Calculated properties

ZrGaIn2 (space group I4/mmm) by HSE06 (remark: without LO-TO splitting) → highest phonon wavenumber at q = 0 (without LO–TO splitting) 194 1/cm